With r²SCAN, we obtain for tetragonal Ti$_{3}$Fe$_{4}$Ga (P4/mmm, No. 123) ((001) biaxial strain, ε$_{∥}$ = +4.5%, ε$_{⊥}$ = 0) a mean distance to the nearest neighbour of 2.591 Å, a shortest distance from Ga to its first shell of neighbours of 2.580 Å and a longest distance from Ga to its first shell of neighbours of 3.062 Å. Calculations on beta-Al$_{2}$TiO$_{5}$ (Cmcm, No. 63) (-1.2% isotropic strain within the (001) plane) with r²SCAN yield a hole mass (harmonic mean over directions) of 1.115 m_e, an energy relative to the unstrained cell of 4.034 meV/atom and a mean in-plane stress, positive in tension of -5.087 GPa. Calculations on monoclinic SnGe$_{3}$Se$_{3}$Te (Pm, No. 6) ((001) biaxial strain, ε$_{∥}$ = +2.4%, ε$_{⊥}$ = 0) with r2SCAN+rVV10 yield a mean electron mass of 0.27 electron masses. Calculations on C9H8BrNO (P-1) (at 6 GPa) with optPBE-vdW yield a computed smallest direct gap of 2.676 eV.